Computed values

Formula & System & Functional & Remark & Result \\
\hline
thermally activated ALD of TiSi on the (210) plane of TiSi terminated by silicon (cell edges a > c > b), dosing TiI₄ and then SiH₃CH₃ & doses: 10 Pa for 2 s then 100 Pa for 10 s, with 5 s purges & a mean-field microkinetic model on r²SCAN+rVV10//rev-vdW-DF2 (worse than guessing on published processes) & this model missed its lab check; saturation is unsure, as dense layers rebuild the surface; no growth of TiSi, with solid C favoured; that may be false, as this functional puts deposition too far uphill & net number of Si atoms deposited per unit area per cycle at 400 °C 0.00 atoms/nm²; net number of Ti atoms deposited per unit area per cycle at 400 °C 0.00 atoms/nm² \\
thermal ALD of TiSi2 on Si/Ti-terminated C54-TiSi2(131) (axes a < b < c) from TiCpCl3, then Si2Cl6, then H2 & doses: 10 Pa for 2 s then 100 Pa for 10 s then 100 Pa for 10 s, with 5 s purges & a mean-field microkinetic model on rev-vdW-DF2 (worse than guessing on published processes) & this model missed its lab check; the model has no sink for the precursor's carbon, so any that stays limits growth; self-limited growth, off the film's composition, with solid TiC favoured & net number of Si atoms deposited per unit area per cycle at 400 °C 0.00 atoms/nm²; net number of Ti atoms deposited per unit area per cycle at 400 °C 0.35 atoms/nm² \\
thermal ALD of Ti5Si3 on Si/Ti-terminated Ti5Si3(0001) from TiI4, then Si2Cl6, then H2 & doses: 10 Pa for 2 s then 100 Pa for 10 s then 100 Pa for 10 s, with 5 s purges & a mean-field microkinetic model on rev-vdW-DF2 (worse than guessing on published processes) & this model missed its lab check; some by-products' volatility is assumed; no growth of Ti5Si3, with solid TiCl3 favoured; that may be false, as this functional puts deposition too far uphill & net number of Si atoms deposited per unit area per cycle at 100 °C 0.00 atoms/nm²; net number of Ti atoms deposited per unit area per cycle at 100 °C 0.00 atoms/nm² \\
thermal ALD of WSi2 on Si-terminated tetragonal WSi2(112) from W(C6H6)2, then Si3H8 & doses: 10 Pa for 2 s then 100 Pa for 10 s, with 5 s purges & a mean-field microkinetic model on optB88-vdW//rev-vdW-DF2 (worse than guessing on published processes) & this model missed its lab check; the model has no sink for the precursor's carbon, so any that stays limits growth; saturation is unsure, as dense layers rebuild the surface; no growth of WSi2; that may be false, as this functional puts deposition too far uphill; the lack of growth may be false, as a ligand can't leave in the model & net number of Si atoms deposited per unit area per cycle at 100 °C 0.00 atoms/nm²; net number of W atoms deposited per unit area per cycle at 100 °C 0.00 atoms/nm² \\